According to DFT-HSE06, monoclinic GeTaF7 (space group P2_1) has a theoretical E_gap of 5.77 eV. At the r2SCAN+rVV10 level, C15H19NO (space group P-1) shows an effective mass of electrons of 6.50 m₀. According to DFT-HSE06, orthorhombic SnBa3Br2 (space group Immm) has a theoretical E_gap of 0.00 eV. At the r2SCAN+rVV10 level, orthorhombic TlK2Te2 (space group Ibam) shows a wavelength of the dip in reflectivity of 530 nm and a reflectance at the dip of 19 %. At the r2SCAN+rVV10 level, monoclinic At2Br (space group C2) shows an average volume per atom of 41.6 Å³/atom. At the r2SCAN+rVV10 level, monoclinic PaCu2K2Se4 (space group C2/m) shows a heat of formation of -1.19 eV per atom. At the DFT-r2SCAN level, monoclinic PdMg12Ca16 (space group Cm) shows a 3d-projected local density of states at the Fermi level per eV per calcium atom of 0.73 and a 4d-projected local density of states at the Fermi level per eV per palladium atom of 0.092. According to DFT-r2SCAN, orthorhombic V3Nb13 (space group Amm2) has a heat of formation of 0.02 eV per atom. According to DFT-r2SCAN, orthorhombic Ga9Pd2Sc3 (space group Immm) has a plasma frequency of 2.46 eV, a square root of the mean-square Fermi velocity of 4.21 ×10⁵ m/s, a figure of merit ρ_0λ of 39.3 ×10⁻¹⁶ Ω m², a lowest Drude plasma frequency of 2.25 eV, a largest intraband plasma frequency of 2.81 eV and a ρλ along the most favorable axis of 32.8 ×10⁻¹⁶ Ω m². At the r2SCAN+U+rVV10 level, triclinic TiKI3 (space group P1) shows a spontaneous magnetization of 0.041 T. According to r2SCAN+rVV10, orthorhombic Li2PoO3 (space group Cmme) has a ⟨q_Bader⟩(Li) of 0.90 e, a ⟨q_Bader⟩(Po) of 2.25 e and a ⟨q_Bader⟩(O) of -1.35 e. According to DFT-r2SCAN, orthorhombic AlCa2Ge (space group Amm2) has an average QTAIM atomic volume of Ca of 16.0 Å³, an average QTAIM atomic volume of Al of 31.3 Å³ and an average QTAIM atomic volume of Ge of 42.1 Å³. According to DFT-r2SCAN, monoclinic KCsC4N6 (space group C2/c) has a heat of formation of -0.13 eV per atom. At the DFT-HSE06 level, ScMgRhSn (space group F-43m) shows a theoretical smallest direct gap of 1.39 eV, a theoretical E_gap with SO coupling of 0.53 eV and a theoretical spin-orbit-corrected direct band-gap energy of 1.37 eV. According to r2SCAN+rVV10, hexagonal Bi2In6Pd (space group P-62m) has a reflectivity at 450 nm of 76 %, a reflectivity at 550 nm of 78 %, a reflectivity at 633 nm of 75 % and a reflectivity at 650 nm of 75 %. According to r2SCAN + SOC, monoclinic Cd3O2Cl2 (space group P2_1/c) has a valence-band spin splitting Δ_v of 0.00 meV, a spin-splitting coefficient α_VB of 0.00 eV Å, a spin splitting of the conduction band of 0.00 meV and a CB spin-splitting coefficient α of 0.00 eV Å. According to r2SCAN+rVV10, monoclinic C8H10N2O2 (space group P2_1) has a heat of formation of -0.20 eV per atom. According to DFT-r2SCAN, rhombohedral In8Pd6Mg (space group R-3) has an unscreened Drude plasma frequency ħω_p of 5.24 eV, a minimum unscreened plasma energy over polarizations of 4.74 eV, a lowest plasmon energy of 12.12 eV, a −ε_1/ε_2 at 633 nm of 0.06, an absorptance averaged over the solar spectrum in the opaque limit of 38 % and a visible transmittance T_vis at a film thickness of 10 nm of 24 %. According to DFT-r2SCAN, hexagonal Zn6Ca2Sr (space group P6/mmm) (remark: metallic, and in good metals electrons carry most of the heat) has a ratio of bulk to shear moduli (K/G) of 2.21, a longitudinal speed of sound of 3.90 km/s, a transverse sound velocity of 2.07 km/s, a mean acoustic wave velocity of 2.31 km/s, a T_Debye of 243 K and a κ_L,min of 0.56 W m-1 K-1. At the DFT-r2SCAN level, hexagonal Pb3La5As (space group P6_3/mcm) shows a theoretical E_gap with SO coupling of 0.00 eV. At the DFT-r2SCAN level, orthorhombic Mg2Sc2Y (space group Cmcm) shows a ⟨q_Bader⟩(Y) of 0.83 e, a ⟨q_Bader⟩(Sc) of 0.59 e and a ⟨q_Bader⟩(Mg) of -0.88 e. According to DFT-HSE06, tetragonal Al2BaTe4 (space group I422) has a theoretical smallest direct gap of 2.46 eV, a theoretical E_gap with SO coupling of 2.00 eV and a theoretical spin-orbit-corrected direct band-gap energy of 2.44 eV. According to DFT-HSE06, orthorhombic SnZnCu2Se2S2 (space group Fmm2) has a theoretical smallest direct gap of 0.83 eV, a theoretical E_gap with SO coupling of 0.81 eV and a theoretical spin-orbit-corrected direct band-gap energy of 0.81 eV. According to DFT-r2SCAN, tetragonal Mg12Pr (space group I4/mmm) has an ε″ (interband, 0.5 eV) of 88, an ε″ (interband, 0.75 eV) of 64, an ε″ (interband, 1 eV) of 50, an ε″ (interband, 1.25 eV) of 52, an ε″ (interband, 1.5 eV) of 47 and an ε″ (interband, 2 eV) of 23. According to r2SCAN+rVV10, ice XI (H2O) has a shear modulus of elasticity of 5.1 GPa, a Young's modulus of elasticity of 13.8 GPa, a ν of 0.35, a calculated density of 1.01 g/cc, a modulus of hydrostatic compression of 15.0 GPa and an A^U of 0.12. In experiments on it, the density is 0.92 g/cm³ (ice XI (orthorhombic)). In experiments on H2O (ice, P63/mmc), the shear modulus is 3.6 GPa (typical value), the Young's modulus is 9.8 GPa (polycrystal, 258 K, dynamic, fresh-water ice, seismic wave velocities), the Poisson's ratio is 0.34 and the bulk modulus is 8.3 GPa. According to r2SCAN + SOC, monoclinic MgCsAsS3 (space group P2_1/m) has a r²SCAN energy gap with spin-orbit interaction of 1.53 eV. At the DFT-r2SCAN level, rhombohedral Ni2MnY (space group R-3m) shows a plasma frequency of 3.27 eV, a square root of the mean-square Fermi velocity of 3.75 ×10⁵ m/s, a figure of merit ρ_0λ of 18.2 ×10⁻¹⁶ Ω m², a lowest Drude plasma frequency of 2.45 eV, a largest intraband plasma frequency of 3.60 eV and a ρλ along the most favorable axis of 15.0 ×10⁻¹⁶ Ω m². At the DFT-r2SCAN level, tetragonal Cs3SiF7 (space group P4/mbm) shows a linear pressure coefficient of E_g of 176 meV/GPa, a theoretical change in band gap per unit volumetric strain of -4.74 eV, a theoretical derivative of the smallest direct gap with respect to ln V of -4.74 eV and a modulus of hydrostatic compression of 26.9 GPa. According to DFT-r2SCAN, monoclinic UCr2Na3S6 (space group C2/m) has a D(E_F) of 0.082 per eV per atom. At the r2SCAN+U level, trigonal InMnKF6 (space group P-31c) shows a theoretical smallest direct gap of 3.18 eV. At the DFT-r2SCAN level, hexagonal IrTa3Hf2 (space group P6_3/mmc) shows a worst-axis resistivity scaling figure of merit ρ_0 × λ of 18.7 ×10⁻¹⁶ Ω m². According to r2SCAN+rVV10, C13H16ClN5O3PtS (space group P-1) has a convex hull distance ΔE_hull of 323 meV/atom, a cohesive energy (E_coh) of 4.66 eV per atom, a calculated density of 2.24 g/cc and an E_form (SOC) of -0.146 eV per atom.